Simulation summary

tetragonal AgAu4Zn4 [No. 87] | r2SCAN meta-GGA | ε″ (interband, 0.5 eV) 134 | ε″ (interband, 0.75 eV) 58 | ε″ (interband, 1 eV) 29 | ε″ (interband, 1.25 eV) 16 | ε″ (interband, 1.5 eV) 11 | ε″ (interband, 2 eV) 12
orthorhombic Pt2ZrAl [No. 62] | r2SCAN meta-GGA | ε″ (interband, 0.5 eV) 64 | ε″ (interband, 0.75 eV) 30 | ε″ (interband, 1 eV) 23 | ε″ (interband, 1.25 eV) 23 | ε″ (interband, 1.5 eV) 26 | ε″ (interband, 2 eV) 23
Mo3Rh2N [P4132] | r2SCAN meta-GGA | ε″ (interband, 0.5 eV) 116 | ε″ (interband, 0.75 eV) 90 | ε″ (interband, 1 eV) 67 | ε″ (interband, 1.25 eV) 51 | ε″ (interband, 1.5 eV) 55 | ε″ (interband, 2 eV) 47
Sr3Zn4Sn4 [Immm] | r2SCAN meta-GGA | ε″ (interband, 0.5 eV) 45 | ε″ (interband, 0.75 eV) 30 | ε″ (interband, 1 eV) 23 | ε″ (interband, 1.25 eV) 14 | ε″ (interband, 1.5 eV) 16 | ε″ (interband, 2 eV) 16
monoclinic Ba3Pt2Au4 [No. 12] | r2SCAN meta-GGA | ε″ (interband, 3 eV) 11 | ε″ (interband, 5 eV) 5.0
tetragonal CaIn2Sb [No. 123] | r2SCAN+rVV10 | ε″ (interband, 3 eV) 9.5 | ε″ (interband, 5 eV) 4.6
monoclinic Sr2PdBi2 [No. 12] | r2SCAN+rVV10 | ε″ (interband, 0.5 eV) 32 | ε″ (interband, 0.75 eV) 19 | ε″ (interband, 1 eV) 13 | ε″ (interband, 1.25 eV) 13 | ε″ (interband, 1.5 eV) 11 | ε″ (interband, 2 eV) 9.7
La2Pd4AgP3 [P-4m2] | r2SCAN meta-GGA | ε″ (interband, 3 eV) 13 | ε″ (interband, 5 eV) 7.5
tetragonal Zr4CoAu [No. 124] | r2SCAN meta-GGA | ε″ (interband, 3 eV) 14 | ε″ (interband, 5 eV) 8.2
tetragonal Ba2CaPt4Sn3 [No. 115] | r2SCAN meta-GGA | ε″ (interband, 0.5 eV) 71 | ε″ (interband, 0.75 eV) 44 | ε″ (interband, 1 eV) 21 | ε″ (interband, 1.25 eV) 16 | ε″ (interband, 1.5 eV) 18 | ε″ (interband, 2 eV) 11
cubic PtAsS [No. 198] | r2SCAN meta-GGA | ε″ (interband, 3 eV) 13 | ε″ (interband, 5 eV) 11
cubic TiNiRhGa [No. 216] | r2SCAN meta-GGA | ε″ (interband, 0.5 eV) 138 | ε″ (interband, 0.75 eV) 61 | ε″ (interband, 1 eV) 28 | ε″ (interband, 1.25 eV) 14 | ε″ (interband, 1.5 eV) 17 | ε″ (interband, 2 eV) 21
orthorhombic GaSnSe3 [No. 36] | r2SCAN+rVV10 | ε″ (interband, 0.5 eV) 2.7 | ε″ (interband, 0.75 eV) 4.4 | ε″ (interband, 1 eV) 3.9 | ε″ (interband, 1.25 eV) 0.45 | ε″ (interband, 1.5 eV) 0.41 | ε″ (interband, 2 eV) 5.9
Ni2CuAl [I4/mmm] | r2SCAN meta-GGA | ε″ (interband, 0.5 eV) 34 | ε″ (interband, 0.75 eV) 25 | ε″ (interband, 1 eV) 26 | ε″ (interband, 1.25 eV) 25 | ε″ (interband, 1.5 eV) 23 | ε″ (interband, 2 eV) 14
Ir3Ge2P2 [P21/c] | r2SCAN meta-GGA | ε″ (interband, 0.5 eV) 21 | ε″ (interband, 0.75 eV) 24 | ε″ (interband, 1 eV) 27 | ε″ (interband, 1.25 eV) 25 | ε″ (interband, 1.5 eV) 18 | ε″ (interband, 2 eV) 16
rhombohedral SrLaTeSe [No. 160] | r2SCAN+rVV10 | ε″ (interband, 3 eV) 2.0 | ε″ (interband, 5 eV) 6.8